crystal & case & theory & remark & result \\
\hline
Ag at the coincidence interface of Cu(111) with N-terminated wurtzite AlN(000-1) & substituting for Cu 0.8 Å from the interface plane, one solute atom per 0.72 nm², matched at 13:9 surface cells, rotated by 13.9°, AlN strained by -2.2% and -2.2% & DFT (r2SCAN) & not checked against measurements; an idealized interface, with no sites tried inside the AlN & segregation energy from a substitutional site in bulk Cu (negative if bound) -0.27 eV \\
Ag-doped Σ19(331)[1-10] symmetric tilt GB of fcc Cu & one Cu atom replaced by solute per 1.11 nm² of GB, 2.3 Å from the boundary plane & DFT (r2SCAN) & this method missed its lab check & segregation energy from a substitutional site in bulk Cu (negative if bound) -0.31 eV \\
S at the Cu(111)/TiN(111) coincidence interface with Ti-terminated TiN & substitution at the most compressed Cu site, coverage one solute per 0.66 nm², 4 and 3 surface cells matched, relative rotation 30°, TiN strained -2.4% and -2.4% & DFT (r2SCAN) & not checked against measurements; an idealized interface, with no sites tried inside the TiN & segregation energy from a substitutional site in bulk Cu (negative if bound) -0.04 eV \\
Ru at the coincidence interface of Cu(111) with N-terminated WC-type TaN(0001) & substituting for Cu 2.9 Å from the interface plane, one solute atom per 0.66 nm², matched at 4:3 surface cells, rotated by 30°, TaN strained by -0.6% and -0.6% & DFT (r2SCAN) & not checked against measurements; an idealized interface, with no sites tried inside the TaN & segregation energy from a substitutional site in bulk Cu (negative if bound) 0.14 eV \\
interfacial Mg at coincident Cu(111)/Ti(0001) & interfacial solute density of one atom per 0.66 nm², 4:3 surface cells in coincidence at 30°, titanium layer strained by -0.6% and -0.6% & DFT (r2SCAN) & not checked against measurements; an idealized interface, with no sites tried inside the Ti & segregation energy from a substitutional site in bulk Cu (negative if bound) (most stable site) 0.00 eV \\
Ta at the coincidence interface of Cu(111) with bcc Ta(110) & interfacial solute density of one atom per 0.78 nm², 14:10 surface cells in coincidence at 10.2°, tantalum layer strained by 3.1% and -2.7% & RPBE & not checked against measurements; an idealized interface, with no sites tried inside the Ta & segregation energy from a substitutional site in bulk Cu (negative if bound) (most stable site) -0.76 eV \\
Ag at the coincidence interface of Cu(111) with two sheets of graphene & interfacial area of 0.66 nm² per solute, 12:13 surface-cell matching, rotated 16.1°, strains of -1.5% and -1.5% applied to the graphene & r2SCAN+rVV10 & not checked against measurements; an idealized interface, with no sites tried inside the graphene & segregation energy from a substitutional site in bulk Cu (negative if bound) (most stable site) -0.55 eV \\
Co at the coincidence interface of Cu(111) with β-Si3N4(0001) & one solute atom per 0.50 nm², matched at 9:1 surface cells, rotated by 0°, Si3N4 strained by -0.3% and -0.3% & DFT (PBEsol) & not checked against measurements; an idealized interface, with no sites tried inside the Si3N4 & segregation energy from a substitutional site in bulk Cu (negative if bound) (most stable site) -0.44 eV \\
Zr segregant at the O-terminated Cu(111)/SiO2(0001) coincidence interface (SiO2 as α-quartz) & 1 solute per 0.66 nm², 4:1 surface unit cell match, twist angle 0°, SiO2 strain 2.8% and 2.8% & RPBE & not checked against measurements; an idealized interface, with no sites tried inside the SiO2 & segregation energy from a substitutional site in bulk Cu (negative if bound) (most stable site) -3.90 eV \\
interfacial Cl in the Cu(111)/Al2O3(0001) coincidence interface (alpha polymorph of Al2O3, Al-terminated) & substitutional on Cu (0.3 Å from the interface plane, one solute per 0.72 nm²), 13:4 commensurate cells, misorientation 13.9°, Al2O3 strains -4.2% and -4.2% & DFT (r2SCAN) & not checked against measurements; an idealized interface, with no sites tried inside the Al2O3; the cell's two interfaces act on each other across the thin layer & segregation energy from a substitutional site in bulk Cu (negative if bound) -1.42 eV \\
Mn at the coincidence interface of Cu(111) with Ta-terminated trigonal Ta2N(0001) & one solute atom per 0.72 nm², matched at 13:9 surface cells, rotated by 13.9°, Ta2N strained by -1.2% and -1.2% & RPBE & not checked against measurements; an idealized interface, with no sites tried inside the Ta2N & segregation energy from a substitutional site in bulk Cu (negative if bound) (most stable site) -0.10 eV \\
interfacial Ta at coincident Cu(111)/Ru(0001) & substituting on the most open Cu site, one solute atom per 0.72 nm², matched at 13:12 surface cells, rotated by 16.1°, Ru strained by -2.7% and -2.7% & DFT (r2SCAN) & not checked against measurements; an idealized interface, with no sites tried inside the Ru & segregation energy from a substitutional site in bulk Cu (negative if bound) -1.24 eV \\